According to r2SCAN meta-GGA, Na5SbO5 [C2] has a volume of 13.1 Å³/atom. According to r2SCAN+rVV10, Mg4ZnIn3 [P4/mmm, #123] has a bulk modulus of 51 GPa. At the r2SCAN meta-GGA level, SmCu4P2 [P4_2/mnm, #136] shows a resistivity at 300 K of a square wire 8 nm wide in r2SCAN, with any correction for spin-orbit coupling of 35.6 μΩ cm, a Drude lifetime of the electrons at 300 K in r2SCAN, with any correction for spin-orbit coupling of 13.9 fs, a phonon-limited resistivity at 77 K by Ziman's formula in r2SCAN, with any correction for spin-orbit coupling of 2.76 μΩ cm, a plasma energy in r2SCAN, with any correction for spin-orbit coupling of 4.19 eV, a rise of the phonon-limited resistivity with temperature at 300 K in r2SCAN, with any correction for spin-orbit coupling of 0.377 % per K and a ratio of the highest to the lowest resistivity by direction in r2SCAN, with any correction for spin-orbit coupling of 1.12. At the r2SCAN+rVV10 level, V8O [C2/m] shows a bulk modulus of 215 GPa. According to r2SCAN meta-GGA, LaNi2AsN [Cmcm, #63] has a resistivity at 300 K of a square wire 8 nm wide in r2SCAN, with any correction for spin-orbit coupling of 48.3 μΩ cm, a Drude lifetime of the electrons at 300 K in r2SCAN, with any correction for spin-orbit coupling of 12.9 fs, a phonon-limited resistivity at 77 K by Ziman's formula in r2SCAN, with any correction for spin-orbit coupling of 4.80 μΩ cm, a plasma energy in r2SCAN, with any correction for spin-orbit coupling of 3.15 eV, a rise of the phonon-limited resistivity with temperature at 300 K in r2SCAN, with any correction for spin-orbit coupling of 0.386 % per K and a ratio of the highest to the lowest resistivity by direction in r2SCAN, with any correction for spin-orbit coupling of 1.35. According to r2SCAN meta-GGA, K2AgVSe4 [Fddd, #70] has a density of 3.94 g/cm³, an energy above competing phases of -27 meV/atom and a cohesive energy of 3.43 eV/atom. At the HSE06 hybrid DFT level, CuAl2AsSe2 [I-4m2, #119] shows a calculated least direct gap of 1.83 eV, a calculated band gap with spin-orbit coupling of 1.77 eV, a density of 4.36 g/cm³ and an energy above competing phases of 15 meV/atom. According to r2SCAN meta-GGA, Pd2GaSb [P2_1/m, #11] (treated as non-magnetic) has a calculated band gap of 0.00 eV.